- Cs₆MoP₄ (cesium molybdenum phosphide) in P6₃mc, No. 186: r2SCAN+rVV10 electron effective mass in the ab plane 2.6 m₀, electron effective mass along [001] 3.3 m₀
- C₂₀H₁₄F₂O₃ in P1̄, No. 2: r2SCAN+rVV10 effective electron mass in the b direction 24 m₀
- CrTlGe₂Cl₈ in P3̄, No. 147: r2SCAN+U+rVV10 electron effective mass in the ab plane 2.6 m₀, electron effective mass along [001] 32 m₀
- Ca₂Ba₂Sb₂S in I4/mmm, No. 139: r2SCAN+rVV10 electron effective mass in the ab plane 0.20 m₀, electron effective mass along [001] 1.3 m₀
- NpBr3 in P63/m: r2SCAN+rVV10 electron effective mass along [001] 45 m₀
- BaLa₂In₂Se₇ (barium lanthanum indium selenide) in Pbam, No. 55: r2SCAN+rVV10 electron effective mass along [001] 0.16 m₀, effective electron mass in the b direction 0.22 m₀, electron effective mass along [100] 0.24 m₀
- ThRb₂I₄Cl₂ in C2/m, No. 12: r2SCAN+rVV10 effective electron mass in the b direction 1.1 m₀, electron mass 17° off the [101̄] direction 2.0 m₀, electron mass 21° off the [101] direction 12 m₀
- CaScF5 in C2/c: DFT-r2SCAN electron effective mass along [001] 4.9 m₀
- C₆H₁₂CaO₁₄P₂ in P1̄, No. 2: r2SCAN+rVV10 electron mass 17° off the [11̄0] direction 1.5 m₀, electron mass 15° off the [110] direction 6.3 m₀
- Zn(H2PO2)2·H2O in P21/c: DFT-r2SCAN electron effective mass me* at 16° from the (001) normal 0.84 m₀, electron mass 16° off the a-axis 1.6 m₀, effective electron mass in the b direction 4.0 m₀
- AgBiSe₂O₈ in I4̄, No. 82: DFT-r2SCAN electron effective mass in the ab plane 0.82 m₀, electron effective mass along [001] 0.47 m₀
- ordered Rb₀.₅K₀.₅InCl₂ in P2/m, No. 10: r2SCAN+rVV10 electron effective mass along [001] 0.46 m₀, effective electron mass in the b direction 0.47 m₀, electron effective mass perpendicular to the bc plane 0.64 m₀
- ZnSrOSe in P6₃mc, No. 186: DFT-r2SCAN electron effective mass in the ab plane 0.18 m₀, electron effective mass along [001] 0.40 m₀
- VP₂S₆ in P1, No. 1: r2SCAN+rVV10 electron mass 15° off the [11̄1] direction 1.5 m₀, electron effective mass me* (17° off the b-axis) 1.9 m₀, me* at 25° from the (100) plane normal 3.4 m₀
- CrV₂P₃O₁₂ in C2/c, No. 15: r2SCAN+U electron effective mass along [100] 9.9 m₀, effective electron mass in the b direction 23 m₀
- AuGaI2Br2 in P1: r2SCAN+rVV10 effective electron mass at 3° to the b* axis 0.51 m₀, electron mass 3° off the a-axis 0.69 m₀, electron mass 21° off the [101̄] direction 1.1 m₀